Simulation summary

Sr-Au-Al compound SrAu2Al [Pnma], (1 0 1) face, Sr termination above Au; r2SCAN; work function: 3.1 eV
chromium phosphide CrP2 [C2/m], (1 0 0) face, P termination above P and Cr; r2SCAN; work function: 4.7 eV
lanthanum iridium gallium silicide LaIr2GaSi [P4/nmm], (0 0 1) face, half a layer of La termination above Ir; r2SCAN; work function: 2.7 eV
W-Al compound W3Al8 [C2/m], (3 1 -2) face, W3Al8 termination above W3Al8; r2SCAN; work function: 4.6 eV
LaCr2Al20 [Fd-3m], (110) surface, ending in 5 Al over 2 Al; r2SCAN; work function: 4.2 eV
Ba-Tl compound BaTl2 [P63/mmc], (0001) face, half a layer of Ba termination above Tl; r2SCAN; work function: 2.0 eV
LaPt2ZnSi [P4/nmm], (001) surface, ending in Pt over La; r2SCAN; work function: 4.0 eV
anti-rutile Ti2N, (1 0 0) face, Ti termination above N; r2SCAN; work function: 3.4 eV
AlB2-type VB2, (0001) face, 2 B termination above V; r2SCAN; work function: 6.5 eV [experiment: VB2 (P6/mmm): work function 3.95 eV (thermionic constant term, thermionic emission)]
Yb-Tl compound YbTl [Pm-3m], (1 0 0) face, Tl termination above Yb; r2SCAN; work function: 4.0 eV
Co-Be compound CoBe5 [F-43m], (1 0 0) face, Be termination above 2 Be; r2SCAN; work function: 4.8 eV
lanthanum manganese silicide LaMnSi2 [Cmcm], (0 1 0) face, La termination above Si; r2SCAN; work function: 2.3 eV